formula; space group; case; functional; remark; result
Ru4NiPd3P4; P-43m; -; DFT-PBEsol; -; bulk modulus B_0 237 GPa
KTaAs2; I-42d; -; PET-MAD-S 1.6 (machine-learned potential); without LO-TO splitting; highest phonon wavenumber at q = 0 (without LO–TO splitting) 312 cm^-1
CoSi (cobalt monosilicide); Pnma, orthorhombic; +1% strain along [010], no Poisson relaxation; OFR2; -; "electronic density of states near the Fermi level (within about 0.2 eV) 0.549 states/eV per atom; elastic strain energy 0.606 meV/atom; uniaxial stress (+ tensile, − compressive) 2.252 GPa"
MgMnSn; P4/nmm; -; optPBE-vdW; -; formation energy from the elements -0.04 eV per atom
TaFeIr2; I-4m2, tetragonal; -; DFT-PBEsol; not the ground state; "electronic density of states near the Fermi level (within about 0.2 eV) 0.928 states/eV per atom; mean Fermi velocity ⟨v_F⟩ 3.123 10⁵ m/s; spin polarisation of the electronic states near the Fermi level -16.78 %; G_VRH 163.0 GPa; Young's modulus (Voigt–Reuss–Hill average) 411.0 GPa; second-order elastic constant C11 464.2 GPa"
stannite Cu2HgSiTe4; -; -; DFT-HSE06; -; calculated minimum vertical band gap 0.874 eV
CoPdNi4; P3m1; +1.2% uniaxial strain along [11-20]; r2SCAN+rVV10; -; "electronic density of states near the Fermi level (within about 0.2 eV) 1.144 states/eV per atom; spin polarisation of the electronic states near the Fermi level -72.99 %; maximum site-projected spin moment 2.025 μ_B"
Hg3STeSe; Cc, monoclinic; -; PET-MAD-S 1.6 (machine-learned potential); -; average volume per atom 30.2 Å³/atom